Computed values

Task: estimate the r²SCAN result for Mn2SeS (space group P-6m2).
Answer: hole mass in the heaviest direction 0.66 mₑ, holes' distance to the next band at their edge 0.00 eV, electrons' least distance to the next band, among the states near their edge 1.26 eV and holes' least distance to the next band, among the states near their edge 0.00 eV

Q: What does r2SCAN+rVV10 give for YNiSb (space group F-43m)?
A: The hole mass in the heaviest direction is 0.32 mₑ, the holes' distance to the next band at their edge is 0.00 eV, the electrons' least distance to the next band, among the states near their edge is 2.29 eV, the holes' least distance to the next band, among the states near their edge is 0.00 eV, the distance from the electrons' edge to the other spin's is 0.00 eV and the distance from the holes' edge to the other spin's is 0.00 eV.

Q: What does r2SCAN+rVV10 give for cubic ZnIn2S4 (space group Fd-3m)?
A: The hole mass in the heaviest direction is 1.53 mₑ, the holes' distance to the next band at their edge is 0.50 eV, the electrons' least distance to the next band, among the states near their edge is 0.07 eV, the holes' least distance to the next band, among the states near their edge is 0.00 eV and the mean mass of the heavier carrier is 1.53 mₑ.

Task: estimate the r²SCAN result for Cu2HgI4 (space group P-42m).
Answer: hole mass in the heaviest direction 1.49 mₑ, density-of-states mass of the holes 2.39 mₑ, holes' distance to the next band at their edge 0.02 eV, holes' least distance to the next band, among the states near their edge 0.00 eV, greatest mass of either carrier in any direction 1.49 mₑ and greater of the two carriers' density-of-states masses 2.39 mₑ

Q: What does r2SCAN+rVV10 give for LiFeS2 (space group I-42d)?
A: The hole mass in the heaviest direction is 1.33 mₑ, the holes' distance to the next band at their edge is 0.15 eV, the electrons' least distance to the next band, among the states near their edge is 0.25 eV and the holes' least distance to the next band, among the states near their edge is 0.07 eV.

Q: What does r2SCAN+rVV10 give for Al<sub>3</sub>BC<sub>3</sub> (space group P6<sub>3</sub>/mmc)?
A: The hole mass in the heaviest direction is 1.72 mₑ, the holes' distance to the next band at their edge is 0.00 eV, the electrons' least distance to the next band, among the states near their edge is 0.23 eV, the holes' least distance to the next band, among the states near their edge is 0.00 eV and the limited density-of-states mass of the electrons is 1.41 mₑ.

Task: estimate the r2SCAN+rVV10 result for Bi<sub>2</sub>InSe<sub>4</sub>Cl (space group R3m).
Answer: hole mass in the heaviest direction 1.24 mₑ, holes' distance to the next band at their edge 0.58 eV, electrons' least distance to the next band, among the states near their edge 0.24 eV, holes' least distance to the next band, among the states near their edge 0.23 eV and mean hole mass within the layers 1.24 mₑ

Task: estimate the PBE result for SrAu<sub>2</sub>GeS<sub>4</sub> (space group I222).
Answer: hole mass in the heaviest direction 2.25 mₑ, density-of-states mass of the holes 0.87 mₑ, holes' distance to the next band at their edge 0.75 eV and holes' least distance to the next band, among the states near their edge 0.67 eV

Task: estimate the r²SCAN result for Na<sub>2</sub>SrCdSb<sub>2</sub> (space group Pmc2<sub>1</sub>).
Answer: hole mass in the heaviest direction 7.34 mₑ, holes' distance to the next band at their edge 0.04 eV, electrons' least distance to the next band, among the states near their edge 0.49 eV, holes' least distance to the next band, among the states near their edge 0.04 eV, distance from the electrons' edge to the other spin's 0.00 eV and distance from the holes' edge to the other spin's 0.00 eV

Q: What does r²SCAN give for Tl<sub>4</sub>GeO<sub>4</sub> (space group I-4)?
A: The hole mass in the heaviest direction is 1.76 mₑ, the holes' distance to the next band at their edge is 0.70 eV, the electrons' least distance to the next band, among the states near their edge is 0.57 eV, the holes' least distance to the next band, among the states near their edge is 0.44 eV, the distance from the electrons' edge to the other spin's is 0.00 eV and the distance from the holes' edge to the other spin's is 0.00 eV.

Q: What does r2SCAN+rVV10 give for Cr<sub>2</sub>Se<sub>3</sub> (space group R-3c)?
A: The hole mass in the heaviest direction is 0.45 mₑ, the holes' distance to the next band at their edge is 0.52 eV, the electrons' least distance to the next band, among the states near their edge is 0.09 eV and the holes' least distance to the next band, among the states near their edge is 0.44 eV.

Q: What does r2SCAN+rVV10 give for Li2HgO2 (space group I4/mmm)?
A: The hole mass in the heaviest direction is 2.62 mₑ, the holes' distance to the next band at their edge is 0.81 eV, the electrons' least distance to the next band, among the states near their edge is 3.03 eV, the holes' least distance to the next band, among the states near their edge is 0.00 eV, the distance from the electrons' edge to the other spin's is 0.00 eV and the distance from the holes' edge to the other spin's is 0.00 eV.